PdPt₂Sb₂ (space group R3̄m), uniaxial strain ε = -2% along [11̄00]
functional: DFT-PBEsol
volume: 19 Å³ per atom

FeGa₅Hf (space group P4/mmm), uniaxial strain ε = -1.2% along [100]
functional: DFT-r2SCAN
volume: 16 Å³ per atom

Mg2SnGeN4 (space group Pmn21)
functional: DFT-r2SCAN
volume: 13 Å³ per atom

InMg₂SnSr (space group I4mm)
functional: HISS+SOC
volume: 28 Å³ per atom